1. Ga3As2Sb (space group Cm, no. 8), neutral Sb-on-As antisite, periodic cell with 30 atoms: PBEsol0 calculated maximum gap around the Fermi energy 1.417 eV, calculated E_LUMO − E_HOMO 1.417 eV
2. In2SeS (space group Pmn21, no. 31), neutral In vacancy (next to 1 In and 3 Se), periodic cell with 32 atoms: PBEsol (remark: doubtful) calculated maximum gap around the Fermi energy 0.555 eV, calculated E_LUMO − E_HOMO 0.000 eV
3. cubic Ag2O (space group Pn-3m), neutral H interstitial, 24-atom cell: RPBE calculated maximum gap around the Fermi energy 0.325 eV, calculated E_LUMO − E_HOMO 0.000 eV; vs experiment: undoped Ag2O (Pn-3m): band gap = 1.2 eV
4. BiSbSTe2, sheet: HSE06 calculated maximum gap around the Fermi energy 1.208 eV, calculated E_LUMO − E_HOMO 1.208 eV